Task: estimate the DFT-r2SCAN result for Pt3Sc2Ge [P6_3/mmc, No. 194].
Answer: net spin moment 0.00 μ_B/atom

Q: What does r2SCAN+U give for Re2NiMgO6 [R3, No. 146]?
A: The net spin moment is 0.20 μ_B/atom.

Task: estimate the DFT-r2SCAN result for NaSrZrSbO6 [F-43m].
Answer: net spin moment 0.00 μ_B/atom

Task: estimate the DFT-PBE result for uranium tetraaluminide (UAl4) [Imma, No. 74].
Answer: net spin moment 0.00 μ_B/atom

Q: What does DFT-r2SCAN give for AlPd2Ca2 [C2/c, No. 15]?
A: The net spin moment is 0.00 μ_B/atom.

Q: What does r2SCAN+U give for tetragonal strontium tungsten oxide?
A: The net spin moment is 0.00 μ_B/atom.

Q: What does DFT-r2SCAN give for Re3OsIrAl5 [P4mm]?
A: The net spin moment is 0.00 μ_B/atom.

Q: What does DFT-r2SCAN give for NiPaGe [F-43m, No. 216]?
A: The net spin moment is 0.24 μ_B/atom.

Q: What does DFT-PBE give for NdRu2Zn2B [P4/mmm] (remark: 4f moments left out)?
A: The net spin moment is 0.00 μ_B/atom.

Task: estimate the DFT-r2SCAN result for MnLi4OCl4 [Cm, No. 8].
Answer: net spin moment 0.00 μ_B/atom

Task: estimate the DFT-r2SCAN result for SnMnTl2Te4 [I-42m, No. 121].
Answer: net spin moment 0.00 μ_B/atom

Q: What does r2SCAN+U give for Co2BaO4 [Pmmn, No. 59]?
A: The net spin moment is 0.00 μ_B/atom.

Task: estimate the DFT-PBE result for TlRbCl4 [I4_1/a, No. 88].
Answer: net spin moment 0.00 μ_B/atom

Task: estimate the DFT-r2SCAN result for Co3CeP2 [P6/mmm, No. 191] (remark: the magnetic order is undecided).
Answer: net spin moment 0.12 μ_B/atom

Q: What does r2SCAN+U give for CrSrLi2O4 [I-42m, No. 121]?
A: The net spin moment is 0.00 μ_B/atom.

Task: estimate the DFT-r2SCAN result for Y2Si2O7 [P41212].
Answer: net spin moment 0.00 μ_B/atom

Q: What does DFT-PBE give for LaBeZrN3 [Cmcm]?
A: The net spin moment is 0.00 μ_B/atom.

Q: What does r2SCAN+U give for vanadium(II) oxide (VO) [P-6m2, No. 187]?
A: The net spin moment is 0.00 μ_B/atom.

Q: What does r2SCAN+rVV10 give for VMoO4F2 [P-1]?
A: The net spin moment is 0.00 μ_B/atom.

Task: estimate the DFT-r2SCAN result for Al3Ni7Ce2 [Cmmm, No. 65].
Answer: net spin moment 0.00 μ_B/atom

Task: estimate the r2SCAN+U result for V2MnHgO6 [I4_1/amd, No. 141].
Answer: net spin moment 0.00 μ_B/atom

Q: What does r2SCAN+D4 give for stibnite Sb2S3 [Pnma]?
A: The net spin moment is 0.00 μ_B/atom.

Task: estimate the r2SCAN+rVV10 result for nickel dithiocyanate (Ni(SCN)2) [C2/m, No. 12].
Answer: net spin moment 0.00 μ_B/atom

Q: What does DFT-r2SCAN give for Li2Si2O5 [Aem2]?
A: The net spin moment is 0.00 μ_B/atom.

Task: estimate the r2SCAN+rVV10 result for Mn2PdTe3 [P-6m2].
Answer: net spin moment 0.00 μ_B/atom

Q: What does r2SCAN+U+rVV10 give for Fe3Br5F2 [P2/m]?
A: The net spin moment is 0.00 μ_B/atom.

Task: estimate the DFT-r2SCAN result for HfLu2O4S [Amm2, No. 38].
Answer: net spin moment 0.00 μ_B/atom

Q: What does r2SCAN+rVV10 give for silver tetrabromomercurate(II) (Ag2HgBr4) [Fd-3m, No. 227]?
A: The net spin moment is 0.00 μ_B/atom.

Q: What does DFT-PBE give for praseodymium disilicide (PrSi2) [I4_1/amd, No. 141] (remark: 4f moments left out)?
A: The net spin moment is 0.00 μ_B/atom.

Q: What does DFT-PBE give for LaPS [P2_1/m, No. 11]?
A: The net spin moment is 0.00 μ_B/atom.

Q: What does DFT-r2SCAN give for BiGaIrO6 [P312]?
A: The net spin moment is 0.00 μ_B/atom.

Task: estimate the r2SCAN+rVV10 result for Mn3ZrN [P4/mmm, No. 123].
Answer: net spin moment 0.62 μ_B/atom